At the r2SCAN+rVV10 level, a (010) slab of Sc₃SbTe₂ in Immm shows a vacuum work function of 3.46 eV.
At the DFT (r2SCAN) level, a (261̄) slab of Zr₂Ni₆Cu intermetallic in C2/m (non-spin-polarized) shows a vacuum work function of 4.03 eV.
According to DFT (r2SCAN), a (21̄1̄3) slab of yttrium titanium nitride Y₈TiN₆ in R3̄ has a vacuum work function of 3.19 eV.
At the DFT (r2SCAN) level, the (001) surface of Sc2Ti2N3 in C2/m shows a vacuum work function of 3.78 eV.
At the DFT (r2SCAN) level, a (022̄1) slab of FeCo intermetallic in R3̄m shows a vacuum work function of 4.57 eV.
According to r2SCAN+rVV10, the (001) surface of CaSn2Sb2 in Cmcm has a vacuum work function of 4.08 eV.
At the DFT (r2SCAN) level, a (213) slab of CrAl₃ intermetallic in I4/mmm shows a vacuum work function of 4.26 eV.
At the DFT (r2SCAN) level, a (118) slab of ScPt₂ intermetallic in I4₁/amd shows a vacuum work function of 4.36 eV.
According to DFT (r2SCAN), the (102) surface of PbZr2O2 in I4/mmm has a vacuum work function of 3.55 eV.
According to DFT (r2SCAN), a (213̄1) slab of Mg₂Pd₃In intermetallic in R3̄m has a vacuum work function of 3.79 eV.
At the r2SCAN+rVV10 level, a (231) slab of Ta₄W intermetallic in I4/m shows a vacuum work function of 4.32 eV.
According to DFT (r2SCAN), a (111) slab of platinum silicide Pt₄Si in P4/nmm has a vacuum work function of 5.21 eV.
At the DFT (r2SCAN) level, a (201̄) slab of Fe₈In₂Sn intermetallic in C2/m shows a vacuum work function of 4.49 eV.
At the DFT (r2SCAN) level, a (101̄2) slab of indium zirconium nitride InZr₃N₂ in P6₃/mmc shows a vacuum work function of 3.26 eV.
At the DFT (r2SCAN) level, a (100) slab of Tc₈Rh intermetallic in I4/mmm shows a vacuum work function of 4.35 eV.
At the DFT (r2SCAN) level, a (114) slab of Ca₄Cd₃Pb intermetallic in I4/mmm shows a vacuum work function of 3.25 eV.
According to DFT (r2SCAN), a (001) slab of scandium hafnium antimonide ScHfSb in I4/mmm has a vacuum work function of 2.84 eV.
At the DFT (r2SCAN) level, the (010) surface of LiGeSbTe3 in Imm2 shows a vacuum work function of 4.71 eV.
At the DFT (r2SCAN) level, the (110) surface of Mn6CoOs in Cmmm shows a vacuum work function of 4.06 eV.
According to DFT (r2SCAN), a (110) slab of nickel gallium silicide Ni₆GaSi in Fm3̄m has a vacuum work function of 4.33 eV.
At the DFT (r2SCAN) level, the (111) surface of TaNb2B2 in P4/mbm shows a vacuum work function of 4.40 eV.
According to DFT (r2SCAN), a (061) slab of Cr₂SiB₂ in Cmmm (non-spin-polarized) has a vacuum work function of 4.66 eV.
At the r2SCAN+rVV10 level, a (013) slab of Tm₂Hg intermetallic in Pnma shows a vacuum work function of 3.60 eV.
According to DFT (r2SCAN), a (211) slab of Fe₄Pd₅ intermetallic in I4/mmm has a vacuum work function of 4.43 eV.